First-principles data

fluorinated beta-Ga$_{2}$O$_{3}$(010), 11.6 F/nm², reaction Ga* + CH3CN(g) → Ga(CH3CN)* at a top Ga atom (originally bonded to 3 F and 2 O), 1.37 nm² slab cell | rev-vdW-DF2//r²SCAN+rVV10 (remark: not checked against measurements; the surface is metastable, as it has a lower form) | reaction energy for uptake of the ligand -1.35 eV
(100)-oriented β-ZrF$_{4}$ surface, reaction Zr(HCOO)3* + F* + HCOOH(g) → Zr(HCOO)4* + HF(g) at a top Zr atom (originally bonded to 6 F), 1.54 nm² slab cell | RPBE//r²SCAN+rVV10 (remark: not checked against measurements; a state may be metastable) | reaction energy for uptake of the ligand 1.33 eV
HfF$_{4}$ surface with (100) orientation, reaction Hf* + F* + CH3OH(g) → Hf(OCH3)* + HF(g) at a top Hf atom (originally bonded to 6 F), 1.52 nm² slab cell | HSE06-D3(BJ)//r²SCAN+rVV10 (remark: not checked against measurements) | reaction energy for uptake of the ligand -0.10 eV
adsorbate-free rutile-type SnO$_{2}$(110), reaction Sn(CF3COO)* + CF3COOH(g) → Sn(CF3COO)2* + H* (on O) at a top Sn atom (originally bonded to 5 O), 1.29 nm² slab cell | r²SCAN+rVV10 (remark: not checked against measurements; a state may be metastable; sensitive to the slab's thickness) | reaction energy for uptake of the ligand -0.90 eV
bare m-HfO$_{2}$($\bar{1}$11) surface, reaction Hf* + H(Me2amd)(g) → Hf(Me2amd)* + H* (on O) (Me2amd = N,N'-dimethylacetamidinate) at a top Hf atom (originally bonded to 6 O), 1.31 nm² slab cell | ωB97M-V//r²SCAN+rVV10 (remark: not checked against measurements) | reaction energy for uptake of the ligand -2.41 eV
α-AlF$_{3}$(11$\bar{2}$0) surface, reaction Al(CH3)2* + F* + CH4(g) → Al(CH3)3* + HF(g) at a top Al atom (originally bonded to 5 F), 1.39 nm² slab cell | ωB97M-V//r²SCAN+rVV10 (remark: not checked against measurements; a state may be metastable; includes a rearrangement of the surface) | reaction energy for uptake of the ligand 2.59 eV
fluorinated α-Al$_{2}$O$_{3}$(0001) with 10.2 F/nm², reaction Al(acac)* + F* + Hacac(g) → Al(acac)2* + HF(g) at a top Al atom (originally bonded to 3 F and 3 O), reconstructed surface, 1.37 nm² cell | rev-vdW-DF2//r²SCAN+rVV10 (remark: not checked against measurements; crowded by its periodic images; the starting site has a lower form; the surface has many rebuilt forms, and lower ones may exist) | reaction energy for uptake of the ligand -0.43 eV
(100)-oriented β-ZrF$_{4}$ surface, reaction Zr* + THF(g) → Zr(THF)* at a top Zr atom (originally bonded to 6 F), 1.54 nm² slab cell | ωB97M-V//r²SCAN+rVV10 (remark: not checked against measurements) | reaction energy for uptake of the ligand -1.68 eV